Task: estimate the r²SCAN+rVV10//rev-vdW-DF2 result for adsorbed CH2NC on the Ni-terminated δ-phase Ni2Si(100) slab (lattice parameters b < a < c) with a preadsorbed Si coverage of 15.3 nm⁻² (surface cell area 1.05 nm²) (remark: the same calculation in rev-vdW-DF2 missed its lab check on clean surfaces).
Answer: ΔE_form with CH4, NH3 and H2 gases as the energy reference 3.57 eV and change in adsorbate binding energy from the clean surface (positive = weakened, negative = strengthened) -0.03 eV

Q: What does optB88-vdW//rev-vdW-DF2 give for COOH_ad on the molybdenum (321) facet already bearing Cp ligands at a surface density of 2.4 nm⁻² (surface cell area 1.67 nm²) (remark: the same calculation in rev-vdW-DF2 missed its lab check on clean surfaces; the layer has a lower arrangement that the search missed)?
A: The ΔE_form with H2O, CH4 and H2 gases as the energy reference is 0.62 eV.

Task: estimate the DFT (r2SCAN) result for O_i near the a-HfO2/a-SiO2 interface (5.3 Å inside a-HfO2 from interface 1, coordinated by 2 O (q = +2) or 3 Hf (q = -2), EF = EV of a-HfO2, O2 molecule reference) (remark: one site in one model; the defect moves or rebonds away from this site; not checked against measurements).
Answer: formation energy of the -2 charge state 2.86 eV

Task: estimate the optB88-vdW//rev-vdW-DF2 result for Al(acac) adsorbed on Al/Cu-terminated θ-CuAl2(101) (acac: acetylacetonate) (remark: the same calculation in rev-vdW-DF2 missed its lab check).
Answer: formation energy relative to Al(s), CH4(g), H2O(g) and H2(g) 2.96 eV

Q: What does hybrid DFT (HSE06) give for Si-on-Ga substitutional defect near the amorphous HfO2/amorphous InGa3Zn2O8 heterointerface (0.6 Å into the amorphous InGa3Zn2O8 from interface 2, at a site bonded to 4 O, Fermi level at the VBM of amorphous InGa3Zn2O8, against Si and α-Ga) (remark: one site in one model; a hybrid's energy for a metal is a doubtful reference; not checked against measurements)?
A: The formation energy of the +1 charge state is -4.94 eV.

Task: estimate the HISS result for O_i near the a-HfO2/a-InGaZnO4 interface (6.9 Å into the amorphous InGaZnO4 from interface 2, bonded to 1 In + 1 O + 1 Zn at charge 0, bonded to 1 Ga + 3 Zn at charge -2, Fermi level at the VBM of amorphous InGaZnO4, against O2 molecules) (remark: one site in one model; includes a wider rearrangement of the stack; the defect moves or rebonds away from this site; not converged with the cell's size; its depth differs with its charge; not checked against measurements).
Answer: formation energy of the -2 charge state 5.15 eV

Task: estimate the HISS result for oxygen vacancy (V_O) close to the interface between amorphous La2O3 and amorphous SiO2 (d = 0.1 Å from interface 2 into a-SiO2, first shell 2 La / 1 Si, EF = EV (a-La2O3), μ ref. O2 molecule) (remark: one site in one model; a nearby site is lower; a lower state of another sort isn't counted; includes a wider rearrangement of the stack; not converged with the cell's size; not checked against measurements).
Answer: formation energy of the +2 charge state -1.83 eV

Q: What does HISS give for interstitial hydrogen near the Si3N4/Si(111) heterointerface (interface 1, 0.6 Å deep in a-Si3N4, charge +1 with 1 N neighbours, charge -1 with 1 Si neighbours, Fermi energy at the silicon valence-band top, H2-molecule reservoir) (remark: one site in one model; its rebonding leaves an atom further out short of a bond; not checked against measurements)?
A: The formation energy of the 0 charge state is 1.21 eV.

Task: estimate the RPBE//rev-vdW-DF2 result for CH3N(CH2)CH2 adsorbed on the (10-11) facet of Ni2Al3 with Al as the terminating layer (remark: the same calculation in rev-vdW-DF2 missed its lab check).
Answer: ΔE_form with CH4, NH3 and H2 gases as the energy reference 2.74 eV

Q: What does RPBE//rev-vdW-DF2 give for ZrF2 on Al-terminated D0₂₃-ZrAl3(110) (remark: the same calculation in rev-vdW-DF2 missed its lab check)?
A: The formation energy relative to Zr(s), HF(g) and H2(g) is -3.85 eV.

Q: What does RPBE//rev-vdW-DF2 give for cyclo[C(CH3)N(CH3)SiN(CH3)] on Ni/Si-terminated NiSi(010) (b < a < c) (remark: the same calculation in rev-vdW-DF2 missed its lab check)?
A: The formation energy relative to CH4(g), NH3(g), SiH4(g) and H2(g) is 5.24 eV.

Task: estimate the DFT (r2SCAN) result for Al-on-Zr substitutional defect near the amorphous ZrO2/amorphous Al2O3 heterointerface (2.7 Å into the amorphous ZrO2 from interface 1, at a site bonded to 8 O, Fermi level at the VBM of amorphous ZrO2, against fcc Al and hcp Zr) (remark: one site in one model; includes a wider rearrangement of the stack; not checked against measurements).
Answer: formation energy of the +1 charge state 3.38 eV

Q: What does DFT (r2SCAN) give for interstitial oxygen near the Al2O3/Ge(001) heterointerface (0.5 Å into the Ge from interface 2, the lower (001) face of Ge against Al2O3, bonded to 3 Ge at charge 0, bonded to 1 Al + 2 Ge at charge -2, Fermi level at the VBM of Ge, against O2 molecules) (remark: one site in one model; includes a wider rearrangement of the stack; the defect moves or rebonds away from this site; not converged with the cell's size; its depth differs with its charge; not checked against measurements)?
A: The formation energy of the -2 charge state is -1.00 eV.

Task: estimate the r²SCAN+rVV10//rev-vdW-DF2 result for COOH adsorbed on the Al/Cu-terminated (001) surface of η2-CuAl, indexed with b < c < a (remark: the same calculation in rev-vdW-DF2 missed its lab check).
Answer: ΔE_form with H2O, CH4 and H2 gases as the energy reference 0.94 eV

Task: estimate the hybrid DFT (HSE06) result for V_Si near the SiO2/Si0.5Ge0.5(001) interface (Si0.5Ge0.5 pseudomorphic to Si) (interface 1, 2.2 Å into the Si0.5Ge0.5 layer, first shell 2 Ge + 2 Si, EF at the VBM (Si0.5Ge0.5), μ_Si from elemental Si) (remark: one site in one model; not checked against measurements).
Answer: formation energy of the -1 charge state 2.20 eV and formation energy of the -2 charge state 2.88 eV

Task: estimate the rev-vdW-DF2 result for SiH3SiH2 adsorbed on Si-terminated NbSi2(10-12) precovered with 16.9 Nb per nm² (1.53 nm² cell) (remark: this method missed its lab check on clean surfaces; the surface itself rearranges; the layer rearranges into a lower form than its reference; an adsorbed state may be short-lived; the layer is metastable).
Answer: E_f (vs. SiH4(g), H2(g)) -2.84 eV

Task: estimate the rev-vdW-DF2 result for hydrogen atom on rhodium (211) at a MeCp precoverage of 2.2 per nm² (surface cell area 1.78 nm²) (remark: this method missed its lab check on clean surfaces).
Answer: formation energy relative to H2(g) -0.49 eV

Task: estimate the optB88-vdW//rev-vdW-DF2 result for CH2CCHC on the (111) surface of iridium precovered with 3.9 nitrogen atoms per nm² (surface cell area 1.03 nm²) (remark: the same calculation in rev-vdW-DF2 missed its lab check on clean surfaces).
Answer: E_f (vs. CH4(g), H2(g)) 4.55 eV and change in adsorbate binding energy from the clean surface (positive = weakened, negative = strengthened) 0.81 eV

Q: What does rev-vdW-DF2 give for atomic N adsorbed on Ru(0001) precovered with 1.3 dmbd per nm² (1.59 nm² cell, dmbd: 2,3-dimethylbutadiene) (remark: this method missed its lab check on clean surfaces)?
A: The E_f (vs. NH3(g), H2(g)) is -0.42 eV.

Task: estimate the r²SCAN+rVV10//rev-vdW-DF2 result for Sc(CH3NCH2)(N(CH3)2) adsorbed on Sc/Si-terminated ScSi(010) (axes c < a < b) (remark: the same calculation in rev-vdW-DF2 missed its lab check).
Answer: formation energy relative to Sc(s), CH4(g), NH3(g) and H2(g) 1.23 eV

Task: estimate the DFT (r2SCAN) result for Ga on Si's site near the interface of SiO2 on the polar faces of GaN (1.3 Å into the amorphous SiO2 from interface 2, the N face, (000-1), of GaN against SiO2, at a site bonded to 1 N + 3 O, Fermi level at the VBM of GaN, against α-Ga and Si) (remark: one site in one model; not checked against measurements).
Answer: formation energy of the +1 charge state 3.33 eV, formation energy of the 0 charge state 4.12 eV and formation energy of the -1 charge state 4.37 eV

Task: estimate the DD-PBE0 result for interstitial O in amorphous In-Ga-Zn oxide (In:Ga:Zn = 1:1:2) (at a site where it rests at charge 0 as a peroxide ion, with O bonded to Ga at 1.97 Å, Ga at 2.05 Å, and O bonded to Ga at 1.92 Å, Zn at 1.95 Å, Fermi level at the conduction band minimum, against ½O2) (remark: a learned potential made the glass; not checked against measurements, and a related check on crystals missed; one site in one model; includes a lasting rearrangement of the glass).
Answer: energy required to form the defect in charge state -2 -1.85 eV

Task: estimate the RPBE//rev-vdW-DF2 result for Ni(CH2CHCH)Cp adsorbed on Al-terminated NiAl(100) (remark: the same calculation in rev-vdW-DF2 missed its lab check).
Answer: formation energy relative to Ni(s), CH4(g) and H2(g) 8.78 eV

Q: What does HISS give for O_i near the a-HfO2/a-InGaZn4O7 interface (1.0 Å inside a-InGaZn4O7 from interface 2, coordinated by 2 O (q = +2) or by 2 Hf and 1 Zn (q = -2), EF = EV of a-InGaZn4O7, O2 molecule reference) (remark: one site in one model; not checked against measurements)?
A: The formation energy of the +2 charge state is -2.21 eV and the formation energy of the +1 charge state is -0.32 eV.

Task: estimate the hybrid DFT (HSE06) result for interstitial O near the interface of Al2O3 on cation-terminated In0.5Ga0.5As(001) (0.7 Å into the In0.5Ga0.5As from interface 2, the lower cation-terminated (001) face of In0.5Ga0.5As against Al2O3, bonded to 1 Al + 1 Ga + 1 In at charge 0, bonded to 1 Al + 1 Ga at charge -2, Fermi level at the VBM of In0.5Ga0.5As, against O2 molecules) (remark: one site in one model; the defect moves or rebonds away from this site; not checked against measurements).
Answer: formation energy of the 0 charge state -1.25 eV and formation energy of the -1 charge state 0.00 eV

Q: What does DFT (r2SCAN) give for the C interstitial near the SiO2/4H-SiC(1-100) interface (6.2 Å into the 4H-SiC from interface 2, bonded to 1 C + 2 Si at charge +2, bonded to 4 Si at charge -2, Fermi level at the VBM of 4H-SiC, against graphite) (remark: one site in one model; its depth differs with its charge; not checked against measurements)?
A: The formation energy of the -1 charge state is 8.28 eV.

Q: What does rev-vdW-DF2 give for Al(CH3)2 adsorbed on the PF3-precovered (3.3 nm⁻²), Al/Co-terminated CoAl(110) surface (surface cell area 0.91 nm²) (remark: this method missed its lab check on clean surfaces; an adsorbed state may be short-lived)?
A: The formation energy relative to Al(s), CH4(g) and H2(g) is -0.01 eV and the change in adsorbate binding energy from the clean surface (positive = weakened, negative = strengthened) is 0.05 eV.

Task: estimate the HISS result for interstitial-type H defect near the interface of an orthorhombic Hf0.5Zr0.5O2(100) layer on non-crystalline Al2O3 (0.1 Å into the amorphous Al2O3 from interface 1, bonded to 1 O at charge +1, bonded to 2 Al at charge -1, Fermi level at the VBM of orthorhombic Hf0.5Zr0.5O2, against H2 molecules) (remark: one site in one model; its depth differs with its charge; not checked against measurements).
Answer: formation energy of the -1 charge state 5.71 eV

Q: What does DFT (r2SCAN) give for self-trapped holes (a peroxide at charge +2) in amorphous Ga-Zn oxide (Ga:Zn = 1:1) (on atoms within a few Å of an O site at the top of the valence band, originally bonded to Ga at 1.99 Å, Zn at 2.00 Å, Zn at 2.04 Å, Ga at 2.05 Å, Fermi level at the conduction band minimum, against the perfect film) (remark: a learned potential made the glass; not checked against measurements, and a related check on crystals missed; one site in one model; the holes would rather be in the valence band)?
A: The energy required to form the defect in charge state +2 is 3.44 eV.

Task: estimate the HISS result for H at an interstitial site near the interface between the WSe2 monolayer and its amorphous Al2O3 overlayer (3.3 Å into the amorphous Al2O3 from interface 2, bonded to 1 O at charge +1, bonded to 2 Al at charge -1, Fermi level at the VBM of monolayer WSe2, against H2 molecules) (remark: one site in one model; includes a wider rearrangement of the stack; not checked against measurements).
Answer: formation energy of the +1 charge state -1.27 eV

Task: estimate the hybrid DFT (HSE06) result for an Al vacancy near the interface of Al2O3 on Al0.25Ga0.75N(0001) (6.0 Å into the Al0.25Ga0.75N from interface 1, the Ga face, (0001), of Al0.25Ga0.75N against Al2O3, at a site bonded to 4 N, Fermi level at the VBM of Al0.25Ga0.75N, against fcc Al) (remark: one site in one model; the defect moves or rebonds away from this site; a hybrid's energy for a metal is a doubtful reference; not checked against measurements).
Answer: formation energy of the +4 charge state 6.32 eV, formation energy of the +3 charge state 6.48 eV and formation energy of the +2 charge state 7.61 eV

Task: estimate the rev-vdW-DF2 result for atomic H adsorbed on Si-terminated MnP-type RhSi(011) (axes b < a < c) precovered with 15.2 Si per nm² (surface cell area 1.58 nm²) (remark: this method missed its lab check on clean surfaces).
Answer: formation energy relative to H2(g) -0.47 eV and change in adsorbate binding energy from the clean surface (positive = weakened, negative = strengthened) -0.19 eV